- monoclinic Lu2C2N4O (#15): r²SCAN average Lu-site bond length (8 nearest neighbors) 2.445 Å